Simulation summary

Formula & Space group & System & Theory & Remark & Calculated band gap [eV] & experimental value \\
\hline
Cs$_2$OsO$_2$F$_4$ & C2/m & uniaxial strain ∥ [001]: +1.2% & r²SCAN & - & 1.65 & - \\
GeSi$_2$ & Imma & uniaxial strain ∥ [010]: -1% & revTPSS & - & 0.35 & - \\
LaNi$_5$Al$_2$ & I4/mmm & - & HSE06 & - & 0.00 & - \\
SrSnS2 & Cm & - & MN15-L & - & 0.50 & - \\
HfNbVN$_3$ & P312 & - & HSE06 & - & 0.00 & - \\
AuCoP & P4/nmm & on the lattice of RhCoP & HSE06 & - & 0.00 & - \\
K$_2$CoF$_2$Br$_2$ & C2/m & under biaxial strain of -1% in the (001) plane & HSE06 & doubtful: two programs disagree under PBEsol & 4.70 & - \\
B$_2$NP & P-4m2 & biaxially strained by +2.4% in the (110) plane, cell otherwise fixed & HSE06 & - & 2.10 & - \\
InGa3Te3Se & P3m1 & +0.75% biaxial strain in the (0001) plane & HLE17 & - & 0.77 & - \\
YCoAl$_5$ & P4/mmm & - & AM05 & - & 0.00 & - \\
Mg3PtSi3Ge2 & P-62m & on the lattice of Mg3PtGa3Ge2 & HISS & - & 0.00 & - \\
BeHg$_3$S$_4$ & P-43m & - & HSE06 & - & 1.35 & - \\
ordered AuAlSe$_{0.5}$S$_{1.5}$ & Cm & - & HSE06 & - & 3.02 & - \\
AlN & - & applied [1-100]–[11-20] shear of +4.5% & HSE06 & - & 5.60 & unstrained AlN (adamantine, P63mc): band gap = 6.2 eV (300 K) \\
ordered Hg$_{0.75}$Zn$_{0.25}$Se$_{0.5}$Te$_{0.5}$ & Pmm2 & - & HSEsol & - & 0.18 & - \\
K₄H₄TeSSe₂ & No. 8 & - & HSE12s & - & 3.73 & - \\
TiSnSe$_4$ & C2/m & under biaxial strain of +1.2% in the (100) plane & HSE06+D3(BJ) & - & 0.00 & - \\
LaHg$_3$Al & I4mm & under biaxial strain of -1% in the (001) plane & HSEsol & - & 0.00 & - \\
ordered Cs$_{1.5}$Rb$_{0.5}$SbF$_5$ & Amm2 & - & evGW@r²SCAN & - & 8.45 & - \\
RbTaSCl$_4$ & C2 & - & HSE06 & - & 3.47 & - \\
Pt$_3$GeSi$_2$ & Cm & same cell size and shape as Pt$_3$PdSi$_2$ & HSE06 & - & 0.00 & - \\
ordered Mg$_{0.5}$Zn$_{0.5}$Se & R3m & - & DD-r²SCANH & - & 3.26 & - \\
NaInTe$_2$ & P-4m2 & - & HSE12s & - & 1.45 & - \\
InAlBSb$_3$ & P3m1 & - & HSE06 & - & 0.00 & - \\
Zn2HfO4 & Imma & - & HSE12s+SOC & - & 4.33 & - \\
t-Se & - & - & r²SCAN+D3(BJ) & - & 1.11 & band gap = 1.8 eV (298 K) \\
NaAgCdGeSe4 & I-4 & - & evGW@r²SCAN & - & 2.21 & - \\
Cu$_2$HfS$_3$ & C2/m & - & HISS+SOC & - & 2.10 & - \\
AuAg4Sn & Pm & - & PBEsol & - & 0.00 & - \\
Hf$_2$ZnC & P6$_3$/mmc & - & LDA & - & 0.00 & - \\
Na$_6$OSe$_2$ & P-3m1 & same cell size and shape as Na$_6$OTe$_2$ & SCAN+rVV10 & - & 1.64 & - \\
KCuCl$_2$ & R-3m & under biaxial strain of +1% in the (0001) plane & HSE06 & - & 4.77 & - \\